{"compound": "Zn2SSe", "space_group": "C222", "system": "neutral Zn vacancy, under +0.75% of biaxial strain in the (110) plane ({100} on the underlying cubic axes), 32-atom cell", "method": "rSCAN", "remark": "doubtful: the moment doesn't fit the electron count, so bands are partly filled on this k-mesh", "cell spin magnetic moment [μ_B]": 0.889, "largest single-site spin moment (m_max) [μ_B]": 0.141}